First-principles data

formula; space group; functional; formation enthalpy [eV per atom]
Dy₄Cr₃Si₆ (dysprosium chromium silicide); R3̄m; PBE; 0.13